Simulation summary

- clean GaN(10-10) surface, ordered monolayer of the phosphonic acid C11H26NO3P (R-PO(OH)2 → RPO3H* + H*, R = 11-aminoundecyl, H* on a surface anion), 1-molecule cell, 3.04 molecules/nm²: optB88-vdW on rev-vdW-DF2 geometries (remark: not checked against measurements; protons moved, so the layer isn't quite the equation's product) reaction energy per molecule relative to the uncoated surface and gas-phase molecules (negative = favorable) -6.58 eV
- hawleyite (CdS), substitutional Ir on the Cd site (Ir_{Cd}): DD-RSH-CAM lowest stable charge state 0.00 e
- amorphous In-Ga-O with In:Ga = 1:1, In atom (bonded to 5 O; 3.78 Å from the defect) at an O vacancy holding one H (charge +1; as H on metal; the missing O was bonded to 3 Ga; nearest metals Ga at 1.7 Å, Ga at 2.0 Å, Ga at 2.3 Å, Ga at 3.3 Å and In at 3.5 Å): HSE06 on r2SCAN geometries (remark: such values missed their lab check, which had only other elements; a learned potential made the glass) C_Q(¹¹⁵In) -169 MHz
- amorphous phase of In-Ga-Zn-O with 1:3:6 cation stoichiometry, H atom (neighbours Zn at 1.57 Å (which has 3 O), Zn at 1.88 Å (4 O); nearest O at 2.35 and 2.83 Å) at interstitial H (charge -1; as H on metal; nearest metals Zn at 1.6 Å, Zn at 1.9 Å, Zn at 2.7 Å, Ga at 2.9 Å and Zn at 3.3 Å): DFT (r2SCAN) (remark: such values missed their lab check, which had only other elements; a learned potential made the glass; usually not the lowest form at this charge; includes a lasting rearrangement of the glass) electric quadrupole coupling constant C_Q of the ²H nucleus 0.065 MHz, asymmetry ηQ of the quadrupole coupling tensor 0.32
- diamond cubic Si in Fd-3m, Ge on Si's site next to interstitial Cu, charge 0, spin 1/2, about C2v symmetry, nucleus: Si with 4 Si at 2.35 Å, 4.77 Å from the atom with the most spin, mean of 2 alike: r2SCAN on HSE06 geometries (remark: probably depends on the cell's size; the isotropic part lacks core polarization) ²⁹Si a_iso -68.4 MHz, A_dip(²⁹Si) (A∥ = A_iso + 2A_dip) -2.42 MHz
- amorphous HfSiO4, reaction Si-O + CH3OH → Si-OCH3 + H-O of one molecule with one Si-O bond, at one 1.6 Å bond picked for a low transition state, with the attacked Si bonded to 4 O, and the leaving O to 2 Si at an angle of 130° to the bond: r2SCAN+rVV10 (remark: this method missed its lab check on reaction energies; a learned potential made the glass; the search is unsure in glasses with a metal; the molecule splits at another bond first; the attacked bond doesn't fully break) ΔGr (T = 25 °C, pi = 1 bar for every gas) -0.15 eV, ΔGr (T = 400 °C, pi = 1 bar for every gas) 0.58 eV, ΔGr (T = 900 °C, pi = 1 bar for every gas) 1.51 eV
- zincblende ZnSe in F-43m, complex formed by a Zn vacancy and a H interstitial (V_{Zn}–H_{i}), charge -1, C3v symmetry, local vibrational mode: the highest of 2, mainly a stretch of Se-H: RPBE at r2SCAN's lattice ω_harm (64-site cell, 1 k-point) 2182 cm-1
- bare θ-TaN(0001), ending in Ta, ordered monolayer of the thiol C18H38S (R-SH → RS* + ½ H2, R = octadecyl), 5.38 molecules per nm², 2 per cell: r2SCAN+rVV10 on rev-vdW-DF2 geometries (remark: not checked against measurements; the uncoated surface has a lower, rebuilt form) reaction energy per molecule relative to the uncoated surface and gas-phase molecules (negative = favorable) -4.39 eV
- α-cristobalite SiO2(101) with 4.9 single silanols per nm², band of the O-H stretch of OH bonded to Hf (the highest in wavenumber of 3 such; one mode per cell) at the reacting site before the step Hf-O-H* + GaMe3 → Hf-O-GaMe2* + CH4 (earlier: HfCl4 binds at O-H and loses Cl as HCl, then H2O replaces the grafted group's Cl with OH, releasing HCl (three times)), 1.6 nm² cell: r2SCAN+rVV10 (remark: such values missed their lab check in r2SCAN+rVV10) harm. freq. 3928 cm-1, Morse estimate of the anharmonic vibrational wave number 3743 cm-1, harmonic frequency ω of the deuterated analog (D for H) 2864 cm-1
- NbN in Fm-3m, in biaxial tension in (100), equal strains in the plane, free along its normal: DFT (r2SCAN) (remark: in r2SCAN the structure is unstable, or nearly so, even before it's strained) Nb-N bond length (most elongated bond) under a biaxial strain of 10% 2.426 angstrom, Nb-N bond length (most elongated bond) under a biaxial strain of 12% 2.470 angstrom, Nb-N bond length (most elongated bond) under a biaxial strain of 14% 2.514 angstrom, Nb-N bond length (most elongated bond) under a biaxial strain of 16% 2.558 angstrom, Nb-N bond length (most elongated bond) under a biaxial strain of 18% 2.603 angstrom
- Mg diffusion along the Σ17 (410)[001] symmetric tilt grain boundary in fcc Cu: RPBE (remark: the same calculation in r2SCAN missed its lab check; may depend on the cell's width) activation enthalpy of diffusion in the [001] direction, including any defect formation enthalpy 1.27 eV, activation energy difference relative to bulk diffusion, along the easiest direction -0.28 eV, activation enthalpy of s·δ·Dgb relative to volume diffusion, lowest-energy direction -1.12 eV
- m-HfO2, complex formed by substitutional C on the O site and substitutional Ta on the Hf site (C_{O}–Ta_{Hf}), charge +2, spin 1/2, on the O site with 3 Hf at a mean 2.08 Å, about C1 symmetry, nucleus: O with 1 Ta at 2.01 Å and 2 Hf at 2.11 to 2.20 Å, 2.6 Å from the atom with the most spin: r2SCAN on HSE06 geometries (remark: in a test radical the isotropic part was over 25% off the all-electron value) isotropic ¹⁷O HFCC -17.2 MHz, ¹⁷O anisotropic HFCC A_aniso (A∥ = A_iso + 2A_aniso) -9.05 MHz